Simulation summary

Within r²SCAN, CdTlPbSb (P4/nmm) is found to have a magnetic moment of 0.00 μB/atom.
SrCuP (P63/mmc, No. 194) was studied in r²SCAN, where its magnetic moment equals 0.00 μB/atom.
AcPaC2 (R-3m) was studied in r²SCAN, where its magnetic moment equals 0.00 μB/atom.
PtHg4 (Im-3m) was studied in r²SCAN, where its magnetic moment equals 0.00 μB/atom.
Within GGA-PBEsol, K3Tl5Cu12Te16 (P4/mmm, No. 123) is found to have a magnetic moment of 0.00 μB/atom.
Within r²SCAN, PbCdP2Se6 (P-1) is found to have a magnetic moment of 0.00 μB/atom.
Within r²SCAN+D3, BeCH4Br2 (Pbcm, No. 57) is found to have a magnetic moment of 0.00 μB/atom.
Within HSE, Rb4ZnBeO4 (I222) is found to have a magnetic moment of 0.00 μB/atom.
Within r²SCAN+rVV10, CsW4S8 (P-6m2) is found to have a magnetic moment of 0.00 μB/atom.
K2Li3InO4 (P21/c, No. 14) was studied in r²SCAN, where its magnetic moment equals 0.00 μB/atom.
P4O6 (P21/m, No. 11) was studied in r²SCAN+rVV10, where its magnetic moment equals 0.00 μB/atom.
Within r²SCAN+rVV10, K5Au2AsO4 (P-42m) is found to have a magnetic moment of 0.00 μB/atom.
HBO2 (Pc) was studied in r²SCAN, where its magnetic moment equals 0.00 μB/atom.
YbHg3 (P63/mmc) was studied in r²SCAN, where its magnetic moment equals 0.00 μB/atom.
RaAg2Tl (Pmma, No. 51) was studied in r²SCAN, where its magnetic moment equals 0.00 μB/atom.
YZrNbN3 (P3m1) was studied in GGA-PBEsol, where its magnetic moment equals 0.00 μB/atom.
Within r²SCAN, Li2Si3B2O10 (C2, No. 5) is found to have a magnetic moment of 0.00 μB/atom.
Within r²SCAN, KSrNb2O6 (P4/mmm, No. 123) is found to have a magnetic moment of 0.00 μB/atom.
Ag3B6O10I (R3m, No. 160) was studied in r²SCAN, where its magnetic moment equals 0.00 μB/atom.
Rb2LiAlF6 (P4/mmm) was studied in r²SCAN, where its magnetic moment equals 0.00 μB/atom.
Within r²SCAN+rVV10, GaAl4Sb5 (Imm2) is found to have a magnetic moment of 0.00 μB/atom.
Within r²SCAN+rVV10, KSrTaO4 (P4/nmm, No. 129) is found to have a magnetic moment of 0.00 μB/atom.
Within r²SCAN+rVV10, Cs3PtAu2 (P63/mmc, No. 194) is found to have a magnetic moment of 0.00 μB/atom.
Cs2TeO4 (Pnma) was studied in r²SCAN+rVV10, where its magnetic moment equals 0.00 μB/atom.